Calculated properties

Crystal, Symmetry, Case, Functional, Remark, Result, lab value
Ba4CaMg3Ge4, Pm, -, HSE06, -, computed band gap 0.42 eV, -
BaZnIn4, Cmcm, -, PET-OMAD-S (machine-learned potential), -, shear modulus (Hill average) 19.42 GPa; Young's modulus (Hill average) 50.33 GPa; Poisson's ratio (Hill average) 0.296; longitudinal speed of sound in a polycrystal 3.079 km/s; transverse speed of sound in a polycrystal 1.659 km/s; elastic Debye temperature 186.2 K, -
TaMoB, Cmcm, "(001) surface, 4.7 Å film", r²SCAN, -, surface energy 3.66 J/m², -
Ru6Pt, R-3m, -, PBEsol, -, elastic constant C33 643.3 GPa; elastic constant C44 165.1 GPa; Poisson's ratio (Hill average) 0.259; longitudinal speed of sound in a polycrystal 6.481 km/s; transverse speed of sound in a polycrystal 3.698 km/s; elastic Debye temperature 512.5 K, -
Zr4V3Fe3W2, R-3m, -, r²SCAN, -, volume 16.4 Å³ per atom, -
Hg3Se2Cl2, I213, "P substituting for Se, 1 in 8", PBEsol, -, computed widest gap near the Fermi level 0.715 eV; computed gap between filled and empty levels 0.387 eV, undoped Hg3Se2Cl2 (I213): band gap 3.2 eV
Hf2PtS4Se2, P3m1, "point defect V_S^0 (site 4 of 4), simulation box of 36 atoms", LAK, "doubtful: the moment doesn't fit the electron count, so bands are partly filled on this k-mesh", net spin moment of the cell 1.122 μB; largest spin moment on one atom 0.134 μB, -
(11-20)-oriented KBiTe2 surface, R-3m, t_film = 4.5 Å, TM, -, ionization potential 4.48 eV, -